r2SCAN meta-GGA predicts that the point defect V_{Ag}^0 (site 5 of 5) in orthorhombic Ag9Cu (Pmmm, orthorhombic) (40-site supercell, μ_Cu at the Cu-rich limit) has a formation energy of 0.87 eV. r2SCAN0 predicts that monoclinic ordered Ba1.5Sr0.5CuSi2O7 (Cm, monoclinic) has a calculated energy gap of 5.28 eV. mBEEF predicts that the point defect Se_{Bi} in hexagonal K4Na2AsBi (P-6m2, hexagonal) (substitution level 1/4) (remark: doubtful: it includes the strain energy of another functional's geometry) has a ΔE_sub of -1.19 eV. r2SCAN meta-GGA predicts that a (11-20) film of BaGeAs (about 9 Å thick, with Al for the outermost As) has a density of states N(E) averaged over approximately EF ± 0.2 eV of 0.388 states/eV per atom. r2SCAN meta-GGA predicts that the point defect V_{Zn}^0 (site 1 of 2) in tetragonal ordered Mg0.375Cd0.375Zn0.25S (P-4, tetragonal) (cell size N_atoms = 32) (remark: doubtful: the cell, or its vacuum, may be too small for this result) has an average displacement of first-nearest-neighbor atoms away from the defect site of 0.202 Å and a maximum displacement of a host atom from its unrelaxed position of 0.206 Å. DFT-LDA predicts that hexagonal GdGa2(11-20) surface (P6/mmm, hexagonal) (8.4 Å thick) has a density of states N(E) averaged over approximately EF ± 0.2 eV of 0.943 states/eV per atom, an electron spin polarization in an energy window around EF of -18.79 % and a highest spin moment of any atom of 6.964 μB. BEEF-vdW predicts that the point defect V_{Zr}^0 in rhombohedral Zr2ZnGa3 (R-3m, rhombohedral) (cell size N_atoms = 24) has a density of states N(E) averaged over approximately EF ± 0.4 eV of 0.452 states/eV per atom. DFT (PBEsol) gives the point defect V_{Pd}^0 in cubic CaYRhPd (F-43m, cubic) (32 atoms per supercell, pure elements as reference) a formation energy of 1.35 eV. HSE06 hybrid DFT predicts that the point defect Mo_{Ti} in ilmenite nickel titanium oxide (R-3, rhombohedral) (Mo doping level: 7.14%) (remark: not the ground state; doubtful) has a calculated maximum bandgap in the neighbourhood of the Fermi energy of 1.817 eV, a calculated E_LUMO − E_HOMO of 1.747 eV, a total magnetic moment per cell of 26 μB and a highest spin moment of any atom of 1.714 μB. r2SCAN meta-GGA predicts that a (11-20) film of Ca2SF2 (about 10 Å thick (on the ordered crystal's own axes), with Pb for the outermost Ca) has a conduction band minimum below the vacuum level of 2.56 eV. vdW-DF-cx predicts that a (10-10) slab of rhombohedral Sc2S3 (scandium sesquisulfide) (R-3c, rhombohedral) (7.4 Å thick) has a calculated energy gap of 1.78 eV. As measured, bulk Sc2S3 (Fddd) has a band gap of 2.8 eV. r2SCAN meta-GGA predicts that the point defect Te_{Pt}^0 (next to 4 Se and 2 Te) in a sheet of Pt3TaTeSe7 (cell size N_atoms = 36) (remark: doubtful) has a workfunction of 4.75 eV. WC predicts that tetragonal PtAg3(100) surface (I4/mmm, tetragonal) (6.1 Å thick) has a workfunction of 4.65 eV. HSE06 hybrid DFT gives the point defect N_{B} in cubic CaB12Sn (Fm-3m, cubic) (substitution level 1/48) a calculated maximum bandgap in the neighbourhood of the Fermi energy of 0.376 eV and a calculated E_LUMO − E_HOMO of 0.000 eV. r2SCAN+rVV10 predicts that tetragonal ScMnSi (P4/nmm, tetragonal) has a calculated energy gap of 0.00 eV. optB88-vdW predicts that a (010) slab of orthorhombic ZnSiO3 (zinc metasilicate) (Pnc2, orthorhombic) (3.6 Å thick) has a conduction band minimum below the vacuum level of 3.83 eV. r2SCAN meta-GGA gives tetragonal ZrNbGa(100) surface (I4/mmm, tetragonal) (7.6 Å thick) a mean nearest-neighbour distance of 2.734 Å, a z_max − z_min of the slab's atomic positions of 6.181 Å and a shortest nearest-neighbor distance of 2.676 Å. DFT (PBEsol) predicts that tetragonal Ni3Sn(100) surface (I4/mmm, tetragonal) (5.6 Å thick) has a density of states N(E) averaged over approximately EF ± 0.2 eV of 1.311 states/eV per atom. HSE12 predicts that the (001) surface of ScNbGe (I4/mmm) (7.4 Å film) has a density of states N(E) averaged over approximately EF ± 0.2 eV of 0.289 states/eV per atom. DFT (PBEsol) predicts that a neutral Co-on-Hf antisite in Hf2Co3Si4 (P21/c) (36-atom cell) has an average displacement of first-nearest-neighbor atoms away from the defect site of -0.020 Å and a maximum displacement of a host atom from its unrelaxed position of 0.257 Å. r2SCAN meta-GGA predicts that the point defect V_{Ti}^0 (site 2 of 2) in orthorhombic HfNbTi2O8 (Pmm2, orthorhombic) (cell size N_atoms = 24) has an average displacement of first-nearest-neighbor atoms away from the defect site of 0.285 Å and a maximum displacement of a host atom from its unrelaxed position of 0.819 Å. DFT (PBEsol) gives Pt8PdCu2 (C2/m) a volume of 14.4 Å³/atom. Stillinger-Weber (force field) gives trigonal ordered Hg0.5Zn0.5Te (P3m1, trigonal) a C44 of 13.67 GPa, a Poisson's ratio (Voigt–Reuss–Hill average) of 0.341, a longitudinal sound speed in the polycrystalline material of 3.179 km/s, a transverse elastic wave velocity in the polycrystal of 1.563 km/s and a θD^el of 166.5 K. r2SCAN+rVV10 predicts that the point defect Co_{Ni} in epsilon-FeSi-type nickel monosilicide (Co doping level: 25%) has a density of states N(E) averaged over approximately EF ± 0.4 eV of 0.280 states/eV per atom.